manganese aluminum (MnAl) in P4/nmm, no. 129 by r2SCAN meta-GGA => E_form -0.15 eV/atom; vs observed: MnAl (phase not stated): formation enthalpy -43.4 kJ/mol
AgP3S6 in P2/c by r2SCAN+rVV10 => first-order pressure coefficient of the electronic gap -71.3 meV/GPa, calculated ∂Eg/∂(ln V) 1.29 eV, calculated dE_g^dir/d ln V 1.32 eV, incompressibility K 18.1 GPa
NiRhSi4 in R-3m, no. 166 by r2SCAN meta-GGA => bulk modulus B 172 GPa
Na4SrSb2 in R-3m, no. 166 by r2SCAN+rVV10 => calculated band gap 1.30 eV
UNpCl6 in R-3, no. 148 by HSE06 hybrid DFT => highest Np on-site moment magnitude within atom-centered spheres 3.71 Bohr magnetons, highest U on-site moment magnitude within atom-centered spheres 2.73 Bohr magnetons
MnNi7Bi2As2 in I4/mmm, no. 139 by r2SCAN meta-GGA => Js 0.26 T, spin polarisation P(EF) 14 %
CdZn3Al8S16 in R3m by r2SCAN meta-GGA => atomic volume 18.3 Å^3/atom
Sc4Ni2GaGe4 in C2/m, no. 12 by r2SCAN meta-GGA => free-carrier plasma frequency 2.14 eV, Fermi-surface rms average of vF 2.88 ×10⁵ m/s, ρλ 33.7 ×10⁻¹⁶ Ω m², min. plasma freq. 1.53 eV, maximum plasma frequency 2.56 eV, figure of merit ρλ along the optimal transport axis 24.2 ×10⁻¹⁶ Ω m²
Cu2Mn3Sn(PO4)6 in P1, no. 1 by r2SCAN+U => Cu 3d electron count per atom (filled states) 9.2, Cu 3d-band center vs. VBM (occupied states) -4.42 eV, Mn 3d electron count per atom (filled states) 4.8, Mn 3d-band center vs. VBM (occupied states) -4.34 eV, Sn 5s electron count per atom (filled states) 0.6, Sn 5s-band center vs. VBM (occupied states) -9.47 eV
Y2Fe2Al in Immm, no. 71 by r2SCAN meta-GGA => Vzz at the Y nucleus 5.54 ×10²¹ V/m², EFG asymmetry (Y) 0.55, Vzz at the Fe nucleus 5.50 ×10²¹ V/m², EFG asymmetry (Fe) 0.91, Vzz at the Al nucleus 3.10 ×10²¹ V/m², EFG asymmetry (Al) 0.24
C16H19OP in Pc, no. 7 by r2SCAN+rVV10 => bulk modulus B 12 GPa
RbTmS2 in R-3m, no. 166 by r2SCAN+rVV10 (remark: 4f levels left out) => calculated band gap 2.65 eV
Rb2Pu2ZrSe6 in C2/m, no. 12 by r2SCAN+rVV10 => Rb 4p electron count per atom (filled states) 6.0, Rb 4p-band center vs. VBM (occupied states) -11.61 eV, Pu 6d electron count per atom (filled states) 2.0, Pu 5f electron count per atom (filled states) 5.3, Pu 5f-band center vs. VBM (occupied states) -0.87 eV, Zr 4d electron count per atom (filled states) 2.6
RbAs4O6At in P6/mmm, no. 191 by r2SCAN+SOC => SOC-induced valence-band spin splitting 0.00 meV, valence-band linear Rashba/Dresselhaus spin-splitting coefficient 0.00 eV Å, spin-splitting energy ΔE (CB) 0.00 meV, linear spin-splitting coefficient of the conduction band 0.00 eV Å
Au3AsS3 in R3c, no. 161 by r2SCAN+SOC => r2SCAN-calculated gap including spin-orbit effects 1.75 eV
MoRu4Al3 in P4/mmm by r2SCAN meta-GGA => Mo 4d electron count per atom (filled states) 4.9, occupied Mo 4d band centre relative to EF -3.67 eV, Ru 4d electron count per atom (filled states) 7.5, occupied Ru 4d band centre relative to EF -2.52 eV, Al 3p electron count per atom (filled states) 2.0, occupied Al 3p band centre relative to EF -3.75 eV